Relaxed structures from a DFT study of interstitial Ti in GeSi3 (P-4m2)

They can include metastable forms and reference structures, such as a clean host or a free molecule. Learned potentials proposed many of the starting structures, and made any amorphous part.

A periodic cell (Ge12Si36Ti, charge -4), relaxed in DD-RSH-CAM:
49
Lattice="-3.8855 -7.7711 -5.4926 3.8855 -7.7711 5.4926 -7.7711 3.8855 5.4926" pbc="T T T"
Si -1.933 -9.713 -2.714
Si -5.861 -5.823 -2.737
Si -1.935 -5.829 -2.68
Si -1.907 -11.666 -1.43
Si -5.832 -7.768 -1.433
Si -1.935 -7.769 -1.408
Si -5.837 -3.876 -1.432
Si -1.937 -3.871 -1.425
Ge -3.859 -11.636 0.003
Ge -7.758 -7.774 0.029
Ge -3.877 -7.782 0.007
Ge -0.001 -7.8 0.044
Ge -7.744 -3.928 0.026
Ge -3.871 -3.866 -0.018
Ge 0 -3.863 0.02
Ge -0.006 -0.024 0.037
Si -3.904 -9.707 1.43
Si 0.003 -9.747 1.425
Si -7.795 -5.839 1.424
Si -3.893 -5.813 1.388
Si 0.001 -5.824 1.395
Si -3.893 -1.941 1.402
Si 0.019 -1.934 1.425
Si -0.038 -13.586 1.503
Si -7.745 -1.943 1.453
Si -5.846 -9.744 2.731
Si -1.94 -9.714 2.749
Si -5.822 -5.789 2.722
Si -1.945 -5.818 2.739
Si -1.939 -1.945 2.743
Si 1.946 -9.714 2.755
Si -5.802 -1.943 2.782
Si -5.829 -7.72 3.929
Si -5.823 -11.721 4.01
Si -1.946 -7.763 4.055
Si 1.966 -7.776 4.063
Si -5.85 -3.898 4.099
Si -1.944 -3.883 4.082
Si -5.827 0.014 4.099
Ti -5.834 -9.709 5.5
Ge 0.015 -7.775 5.503
Ge -7.729 -7.737 5.469
Ge -3.872 -7.746 5.474
Ge -3.891 -3.892 5.508
Si -3.917 -5.845 6.882
Si -0.034 -5.818 6.881
Si -3.9 -1.946 6.902
Si -1.974 -5.858 8.228
Si -5.821 -1.954 8.237

A periodic cell (Ge12Si36Ti, charge -3, net moment 1 μB), relaxed in DD-RSH-CAM:
49
Lattice="-3.8855 -7.7711 -5.4926 3.8855 -7.7711 5.4926 -7.7711 3.8855 5.4926" pbc="T T T"
Si -1.936 -9.731 -2.708
Si -5.876 -5.853 -2.72
Si -1.934 -5.842 -2.674
Si -1.909 -11.684 -1.404
Si -5.837 -7.796 -1.403
Si -1.945 -7.788 -1.403
Si -5.826 -3.899 -1.422
Si -1.94 -3.897 -1.408
Ge -3.865 -11.655 0.013
Ge -7.767 -7.802 0.049
Ge -3.878 -7.809 0.017
Ge -0.003 -7.798 0.038
Ge -7.746 -3.933 0.014
Ge -3.874 -3.892 0.013
Ge 0.001 -3.885 0.03
Ge -0.005 -0.063 0.036
Si -3.89 -9.727 1.439
Si 0.01 -9.739 1.435
Si -3.897 -5.85 1.404
Si -7.809 -5.848 1.413
Si 0.001 -5.839 1.406
Si -3.883 -1.958 1.416
Si 0.011 -1.959 1.446
Si -0.058 -13.631 1.502
Si -7.741 -1.937 1.461
Si -5.844 -5.814 2.72
Si -1.942 -5.841 2.745
Si -5.816 -9.766 2.755
Si -1.93 -9.733 2.755
Si 1.947 -9.737 2.766
Si 1.951 -5.852 2.759
Si -5.797 -1.955 2.79
Si -1.941 -1.969 2.768
Si -5.832 -11.764 4.017
Si -5.79 -7.73 3.982
Si -1.922 -7.784 4.053
Si 1.968 -7.799 4.07
Si -5.848 -3.918 4.096
Si -1.946 -3.914 4.09
Si -5.829 -0.012 4.111
Ti -5.835 -9.731 5.506
Ge -7.743 -7.758 5.525
Ge -3.834 -7.757 5.476
Ge 0.025 -7.798 5.501
Ge -3.89 -3.912 5.514
Si -3.913 -5.861 6.899
Si -0.028 -5.845 6.876
Si -3.889 -1.981 6.922
Si -1.961 -5.891 8.223

A periodic cell (Ge12Si36Ti, net moment 4 μB), relaxed in DD-RSH-CAM:
49
Lattice="-3.8855 -7.7711 -5.4926 3.8855 -7.7711 5.4926 -7.7711 3.8855 5.4926" pbc="T T T"
Si -1.94 -9.718 -2.734
Si -5.887 -5.832 -2.701
Si -1.935 -5.83 -2.7
Si -1.943 -11.664 -1.412
Si -5.835 -7.781 -1.402
Si -1.944 -7.784 -1.404
Si -5.823 -3.869 -1.41
Si -1.933 -3.868 -1.418
Ge -3.884 -11.649 0.002
Ge -0.009 -11.623 0.004
Ge -7.757 -7.776 0.031
Ge -3.888 -7.767 0.006
Ge -0.004 -7.772 0.015
Ge -7.754 -3.912 0.007
Ge -3.871 -3.877 -0.005
Ge 0.002 -3.881 0.01
Ge -0.042 -0.03 0.016
Si -3.88 -9.709 1.405
Si 0.004 -9.707 1.414
Si -7.791 -5.834 1.411
Si -3.872 -5.818 1.392
Si -0.001 -5.827 1.402
Si -3.872 -1.941 1.399
Si 0.007 -1.95 1.422
Si -0.082 -13.599 1.491
Si -7.692 -1.94 1.463
Si -5.835 -9.729 2.707
Si -1.941 -9.716 2.742
Si -5.82 -5.775 2.696
Si -1.94 -5.822 2.745
Si 1.938 -5.83 2.748
Si -1.939 -1.94 2.749
Si -5.768 -1.941 2.793
Si -5.86 -11.734 4.009
Si -5.818 -7.696 3.988
Si -1.923 -7.773 4.061
Si 1.933 -7.772 4.066
Si -5.833 -3.895 4.105
Si -1.941 -3.883 4.077
Si -5.814 0.001 4.116
Ti -5.837 -9.706 5.496
Ge 0.006 -7.779 5.495
Ge -3.846 -7.74 5.481
Ge -3.876 -3.887 5.497
Si -3.9 -5.824 6.895
Si -0.004 -5.833 6.872
Si -3.908 -1.954 6.903
Si -1.944 -5.89 8.204
Si -5.825 -5.827 8.235

A periodic cell (Ge12Si36Ti, charge -1, net moment 3 μB), relaxed in DD-RSH-CAM:
49
Lattice="-3.8855 -7.7711 -5.4926 3.8855 -7.7711 5.4926 -7.7711 3.8855 5.4926" pbc="T T T"
Si -1.942 -9.722 -2.721
Si -5.883 -5.819 -2.713
Si -1.926 -5.833 -2.707
Si -1.918 -11.671 -1.41
Si -5.828 -7.771 -1.412
Si -1.96 -7.773 -1.418
Si -5.829 -3.857 -1.409
Si -1.931 -3.883 -1.412
Ge -3.871 -11.633 -0.002
Ge -7.749 -7.774 0.031
Ge -3.887 -7.772 0.004
Ge -0.025 -7.781 0.013
Ge -7.761 -3.901 0.006
Ge -3.872 -3.88 0.007
Ge 0.008 -3.883 0.015
Ge -0.057 -0.068 0.032
Si -3.873 -9.693 1.411
Si 0.012 -9.722 1.408
Si -7.808 -5.826 1.405
Si -3.892 -5.829 1.404
Si 0 -5.835 1.397
Si 0.004 -1.961 1.443
Si -3.876 -1.935 1.4
Si -0.072 -13.653 1.489
Si -7.705 -1.927 1.461
Si -5.806 -9.719 2.71
Si -1.931 -9.707 2.74
Si -5.847 -5.77 2.709
Si -1.94 -5.813 2.736
Si 1.944 -5.837 2.746
Si -5.778 -1.916 2.795
Si -1.944 -1.947 2.756
Si -5.891 -11.72 4.015
Si -1.923 -7.758 4.042
Si -5.775 -7.7 3.973
Si 1.936 -7.784 4.064
Si -5.852 -3.878 4.105
Si -1.948 -3.887 4.086
Si -5.809 0.028 4.118
Ti -5.844 -9.714 5.491
Ge -7.75 -7.755 5.502
Ge -3.832 -7.753 5.464
Ge 0.003 -7.773 5.491
Ge -3.89 -3.888 5.504
Si -3.904 -5.838 6.889
Si -0.01 -5.82 6.864
Si -3.888 -1.954 6.912
Si -1.948 -5.868 8.206
Si -5.825 -5.844 8.237
